Simulation summary

compound & symmetry & case & method & result \\
\hline
Sn4SSe2Te & R3m & on the lattice of Pb4SSe2Te & DFT-r2SCAN & mean NN distance 2.926 angstrom; mean Sn-site bond distance (CN = 6) 3.121 angstrom \\
C2 N2 Nb3 Ti1 & No. 25 & with the lattice vectors of Nb$_3$VC$_2$N$_2$ & DFT-r2SCAN & mean NN distance 2.157 angstrom; mean Ti-site bond distance (CN = 6) 2.175 angstrom \\
ordered In$_{0.2}$Al$_{0.8}$Sb & No. 8 & with the lattice vectors of GaAl$_4$Sb$_5$ & DFT-r2SCAN & mean NN distance 2.652 angstrom; mean In-site bond distance (CN = 4) 2.780 angstrom \\
Cd1 Se4 Sn3 & No. 123 & +4.5% shear, axes [100] and [001] & DFT-r2SCAN & mean NN distance 2.886 angstrom; shortest Se–neighbor distance in the first coordination shell 2.829 angstrom; longest center-to-vertex distance in the Se coordination polyhedron 3.082 angstrom \\